Calculated properties

The neutral nitrogen interstitial in elemental iron (Fe) (I4/mmm) (32 atoms/cell) was studied in DFT (PBE), where its mean density of states in a window of roughly ±0.4 eV centred on E$_{F}$ equals 1.257 states/eV per atom, its spin polarization near the Fermi level equals 4.65 %, its total magnetization of the cell equals 4.166 Bohr magnetons and its maximum local spin moment equals 1.820 Bohr magnetons.
LiFe$_{2}$ZnAs$_{2}$ (P4mm) was studied in r2SCAN meta-GGA, where its mean density of states in a window of roughly ±0.4 eV centred on E$_{F}$ equals 0.542 states/eV per atom.
Within DFT (PBE), a Sn_Nb center in Ir6NbScB (F-43m) (1 out of 4) is found to have a mean density of states in a window of roughly ±0.4 eV centred on E$_{F}$ of 0.384 states/eV per atom.
Within DFT (PBE), the neutral carbon interstitial in molybdenum mononitride (MoN) (P6$_{3}$/mmc) (-1% biaxial strain in the (0001) plane, 32-atom supercell) is found to have a mean density of states in a window of roughly ±0.4 eV centred on E$_{F}$ of 0.385 states/eV per atom.
ScGeSbTe$_{4}$ (R3m) was studied in rVV10 (remark: doubtful), where its mean density of states in a window of roughly ±0.4 eV centred on E$_{F}$ equals 0.115 states/eV per atom.
A neutral Ag vacancy in Cs2RbAgF6 (Fm-3m) (40-atom cell) was studied in DFT (PBE) (remark: doubtful: the average over energy may be far from the value at the Fermi level itself, and can even change the other way), where its mean density of states in a window of roughly ±0.4 eV centred on E$_{F}$ equals 0.746 states/eV per atom.
Pd$_{3}$Sb$_{2}$Se$_{2}$ (C2/m) was studied in r2SCAN meta-GGA, where its mean density of states in a window of roughly ±0.4 eV centred on E$_{F}$ equals 0.314 states/eV per atom.
Antimony on the selenium site (next to 3 Nb) in NbWS$_{2}$Se$_{2}$ (P3m1) (12.5% Sb doping) was studied in DFT-LDA, where its mean density of states in a window of roughly ±0.4 eV centred on E$_{F}$ equals 0.350 states/eV per atom.
A (11$\bar{2}$0)-oriented surface of hexagonal iron monotelluride (P6$_{3}$/mmc) (4.0 Å thick) was studied in r2SCAN meta-GGA, where its mean density of states in a window of roughly ±0.4 eV centred on E$_{F}$ equals 0.908 states/eV per atom, its spin polarization near the Fermi level equals -12.55 % and its maximum local spin moment equals 2.980 Bohr magnetons.
Within r2SCAN meta-GGA, the neutral oxygen interstitial in ZrMoN$_{2}$ (P$\bar{6}$m2) (32 atoms/cell) is found to have a mean density of states in a window of roughly ±0.4 eV centred on E$_{F}$ of 0.391 states/eV per atom.
Within DFT (PBE), TiGeSi (P2$_{1}$/c) is found to have a mean density of states in a window of roughly ±0.4 eV centred on E$_{F}$ of 0.347 states/eV per atom.
Within r²SCAN+SOC, a neutral Si interstitial in GeSiCSn (Pm) (24-atom cell) is found to have a mean density of states in a window of roughly ±0.4 eV centred on E$_{F}$ of 0.203 states/eV per atom.
Ta$_{8}$Si$_{7}$C (Fm$\bar{3}$m) was studied in DFT (PBE), where its mean density of states in a window of roughly ±0.4 eV centred on E$_{F}$ equals 0.489 states/eV per atom and its formation energy referenced to the Fm$\bar{3}$m phases of TaC and TaSi equals 29.85 meV/atom.
Within r2SCAN meta-GGA, C substituting for P (site 2 of 2) in TiP-type HfP (P63/mmc) (1 in 16) is found to have a mean density of states in a window of roughly ±0.4 eV centred on E$_{F}$ of 0.256 states/eV per atom.
A neutral tungsten vacancy in TaWSi$_{4}$ (Cmmm) (36 atoms/cell) was studied in RPBE, where its mean density of states in a window of roughly ±0.4 eV centred on E$_{F}$ equals 0.336 states/eV per atom.
Within vdW-DF2, a neutral aluminum vacancy (site 4 of 4) in Ti$_{2}$NbAl$_{9}$ (P$\bar{1}$) (24 atoms/cell) is found to have a mean density of states in a window of roughly ±0.4 eV centred on E$_{F}$ of 0.536 states/eV per atom.